Calculated properties

r2SCAN+rVV10 predicts that a surface O atom (bonded to 3 Hf; 3.3 Å below the adsorbate-free surface's top heavy atom; one of 3 alike) beside intact adsorbed ZrCp(NMe2)3 on fluorinated monoclinic HfO2(-111), with 18.3 F per nm² (coverage 0.76 per nm²) (remark: the surface is metastable, as it has a lower form; partly dissociated, with a bond stretched by over 18%; a bond of the surface opens) has a shortest bond length O-Hf of 2.03 Å and a longest bond length O-Hf of 2.15 Å.